We ran PBEsol+D3(BJ) on SrAgSi<sub>3</sub> (I4mm) (-1.2% biaxial strain in the (110) plane) and found that its average DOS within approximately ±0.2 eV of the Fermi level is 0.239 states/eV per atom, its total energy per atom referenced to zero strain is 2.384 meV per atom and its average in-plane normal stress (+ tensile, − compressive) is -1.742 GPa.

When Sr<sub>4</sub>SiGeO<sub>8</sub> (F222) is calculated with B3LYP, the calculated lowest direct bandgap is 5.680 eV.

We ran PBEsol on In<sub>3</sub>AlN<sub>4</sub> (R3m) (remark: without LO-TO splitting) and found that its ω<sub>max</sub>(Γ) is 736 cm^-1.

When MgZn<sub>3</sub>O<sub>4</sub> (P-4m2) is calculated with PET-OMAD-S (machine-learned potential), the average κ<sub>L</sub> at 300 K is 29.17 W m-1 K-1, the lattice contribution to the thermal conductivity normal to the c axis at 300 K is 32.08 W m-1 K-1, the c-axis phonon thermal conductivity κ<sub>ph</sub> at T = 300 K is 23.36 W m-1 K-1 and the average lattice thermal conductivity of the isotopically pure crystal at 300 K is 31.23 W m-1 K-1.

When Ta<sub>2</sub>NbSi<sub>2</sub>C<sub>5</sub> (P3m1) is calculated with r2SCAN, the calculated electronic band gap is 0.00 eV.

We ran MACE-MPA-0 (machine-learned potential) on TiHf<sub>2</sub>NbC<sub>2</sub> (Pm) and found that its lowest Γ-point phonon frequency excluding acoustic modes (imaginary reported as negative) is 105.7 cm^-1.

We ran PBEsol on CdZn3STe3 (Amm2) (remark: doubtful) and found that its mean high-frequency relative permittivity is 8.526 and its n<sub>avg</sub> (long-wavelength limit, mean over directions) is 2.920.

When Cu<sub>2</sub>CdSiS<sub>2</sub>Te<sub>2</sub> (C2) (+1% uniaxial strain along [001]) is calculated with r2SCAN, the calculated electronic band gap is 0.96 eV.